tetragonal LaPdZnGe2 [I-4m2], point defect V_Ge×, 25-atom cell, from the pure elements / r2SCAN+SOC (remark: doubtful: it includes the strain energy of another functional's geometry) / ΔE_f: 1.74 eV
tetragonal ScHf4In5 [P4/mmm], point defect N_i×, 40-atom cell, from the pure elements / r²SCAN (remark: doubtful) / ΔE_f: -1.12 eV
tetragonal Mg3Pd4Al [I4/mmm], point defect Al_Pd×, 32-atom cell, from the pure elements / r²SCAN / ΔE_f: 1.41 eV
hexagonal LaBr3 [P63/m], neutral O interstitial, 24-atom cell, Br-rich / r²SCAN / ΔE_f: 0.31 eV
orthorhombic Rb4Zn2PbSn [Amm2], point defect V_Rb× (site 1 of 2), 32-atom cell, from the pure elements / GGA-PBEsol / ΔE_f: 1.01 eV
ScIn3GaN5 [R3m], neutral N vacancy (next to 1 Ga and 3 In), 30-atom cell, from the pure elements / PET-OMat-S (machine-learned potential) / ΔE_f: 1.18 eV
InTe (indium monotelluride), point defect V_Te× in a sheet, 36-atom cell, In-rich / SCAN (remark: doubtful: it includes the strain energy of another functional's geometry) / ΔE_f: 1.56 eV
tetragonal CaLa5S8 [I-4], point defect V_S× (site 1 of 2), 28-atom cell, from the pure elements / r²SCAN / ΔE_f: 4.52 eV
AsSeCl [C2/m], neutral Se vacancy, 36-atom cell, from the pure elements / r2SCAN-L (remark: doubtful: it includes the strain energy of another functional's geometry) / ΔE_f: 0.93 eV
HfZr2S3Se3, point defect V_Zr× (site 2 of 2) in a sheet, 27-atom cell, from the pure elements / r²SCAN / ΔE_f: 6.98 eV
Pd6InSb [P-6m2], neutral Sb-on-Pd antisite (site 2 of 2), 24-atom cell, from the pure elements / OFR2 (remark: doubtful: it includes the strain energy of another functional's geometry) / ΔE_f: 0.56 eV
hexagonal LaZnSi [P63/mmc], point defect C_i×, 36-atom cell, from the pure elements / PET-OMAD-S (machine-learned potential) / ΔE_f: 1.16 eV